Simulation summary

CaMg2Ga6 (space group P6/mmm, #191) | DFT-r2SCAN | unscreened plasma energy of free electrons: 6.82 eV | least unscreened plasma energy over polarisations: 5.67 eV | lowest plasmon: 13.73 eV | plasmonic quality −ε1/ε2 at 633 nm: 0.04 | sunlight absorbed by an opaque piece: 26 % | daylight through a 10 nm film: 13 %
Zr3Rh2CuAl3 (space group P-62m, #189) | DFT-r2SCAN | volume: 17.0 Å³ per atom
NbV2W2 (space group R-3m, #166) | DFT-r2SCAN | reflectance (450 nm): 55 % | reflectance (550 nm): 59 % | reflectance (633 nm): 60 % | reflectance (650 nm): 60 %
CoIrAs6 (space group C2/m, #12) | DFT-r2SCAN | volume: 18.3 Å³ per atom
ScMgHfFe (space group P4mm, #99) | DFT-r2SCAN | states at the Fermi level per eV per atom of its element (Sc 3d): 0.52 | states at the Fermi level per eV per atom of its element (Hf 5d): 0.47 | states at the Fermi level per eV per atom of its element (Fe 3d): 0.27
YCuZn (space group P-62m, #189) | DFT-r2SCAN | volume: 18.6 Å³ per atom
Fe4Au (space group I4/m) | DFT-r2SCAN | resistivity times mean free path along worst axis: 9.93 ×10⁻¹⁶ Ω m² | spin polarisation of current: 69 %
RbTlPb2I6 (space group R3, #146) | r2SCAN+rVV10 | formation energy: -0.89 eV per atom
MgPd4Ga3 (space group R3, #146) | DFT-r2SCAN | permittivity at 633 nm (ε1): -2.1 | permittivity at 633 nm (ε2): 19
CsRb2OsO4 (space group I-4m2, #119) | DFT-r2SCAN | hole mass (in the ab plane): 27 m_e | hole mass (along c): 30 m_e
CoPtSe4 (space group C2/m, #12) | r2SCAN+rVV10 | nearest neighbours (Co–Se): 2.37 Å | nearest neighbours (Pt–Se): 2.49 Å
BaCuGa (space group P213) | DFT-r2SCAN | interband ε2 (3 eV): 8.0 | interband ε2 (5 eV): 3.1
NaBa3Os2O9 (space group P63/mmc) | DFT-r2SCAN | mean Bader charge (Na): 0.88 e | mean Bader charge (Ba): 1.63 e | mean Bader charge (Os): 2.29 e | mean Bader charge (O): -1.15 e
AgPO4 (space group C2/c, #15) | r2SCAN + spin-orbit coupling | r2SCAN gap with the coupling: 1.25 eV
C8H16N4S2 (space group C2/c) | DFT-HSE06 | computed least direct gap: 2.67 eV | computed band gap with spin-orbit coupling: 2.65 eV
V2Rh3Pd (space group Cmmm, #65) | DFT-r2SCAN | interband ε2 (0.5 eV): 80 | interband ε2 (0.75 eV): 75 | interband ε2 (1 eV): 69 | interband ε2 (1.25 eV): 68 | interband ε2 (1.5 eV): 60 | interband ε2 (2 eV): 44